Calculated properties

DFT (PBEsol) predicts that the point defect Ni(Ru) in Al3Ru2 [#139] (remark: not checked against measurements) has a formation energy relative to that of Ni's most stable site (extreme Ru-rich limit, where a native defect costs no energy) of 0.93 eV, a formation energy relative to that of Ni's most stable site (extreme Al-rich limit, where a native defect costs no energy) of 0.00 eV and a formation energy relative to that of Ni's most stable site (chemical potentials midway between their two extremes) of 0.00 eV. DFT (PBEsol) predicts that the point defect Ni(Al) in Al3Nb (niobium trialuminide) [#139] (Al 4d site, D0_22 structure) (remark: not checked against measurements) has a formation energy relative to that of Ni's most stable site (extreme Al-rich limit, where a native defect costs no energy) of 1.72 eV, a formation energy relative to that of Ni's most stable site (extreme Nb-rich limit, where a native defect costs no energy) of 0.00 eV and a formation energy relative to that of Ni's most stable site (chemical potentials midway between their two extremes) of 0.00 eV. DFT (r2SCAN) gives Ni on Mo's site in Mo3Si [Pm-3n] (remark: not checked against measurements) a formation energy relative to that of Ni's most stable site (extreme Mo-rich limit, where a native defect costs no energy) of 2.58 eV, a formation energy relative to that of Ni's most stable site (extreme Si-rich limit, where a native defect costs no energy) of 0.00 eV and a formation energy relative to that of Ni's most stable site (chemical potentials midway between their two extremes) of 0.63 eV. DFT (r2SCAN) gives the point defect Ni(Al) in Al3Zr (zirconium trialuminide) [#139] (Al on 4d in the ideal crystal, tetragonal D0_23 polymorph) (remark: not checked against measurements) a formation energy relative to that of Ni's most stable site (extreme Al-rich limit, where a native defect costs no energy) of 1.24 eV, a formation energy relative to that of Ni's most stable site (extreme Zr-rich limit, where a native defect costs no energy) of 0.31 eV and a formation energy relative to that of Ni's most stable site (chemical potentials midway between their two extremes) of 0.31 eV.